First-principles data

optB88-vdW//r2SCAN+rVV10 predicts that the reaction [C4H10O2Si]H* + MoCl5 → [C4H10O2Si]MoCl4* + HCl at a full inhibitor layer of butyltrihydroxysilane (bound by Si(nBu)(OH)3 + H* → SiC4H11O2* + H2O; 2.8 per nm²) on a-SiO₂ (4.1 OH/nm²) (slab cell with a surface area of 1.45 nm²) (remark: not checked against measurements; an unconfirmed saddle; one patch of a glass that a learned potential made; the slab has a lower form) has a transition-state energy referenced to the reactants at infinite separation of -0.28 eV and an energy barrier with respect to the adsorbed state of 0.95 eV.